Simulation summary

formula, space group, method, result
Au4I3Cl, Cmm2, r2SCAN+rVV10, mean Bader charge (Au) 0.11 e; mean Bader charge (I) -0.02 e; mean Bader charge (Cl) -0.38 e
SrY2In2, P4/mbm, r2SCAN, mean Bader charge (Sr) 1.10 e; mean Bader charge (Y) 1.31 e; mean Bader charge (In) -1.86 e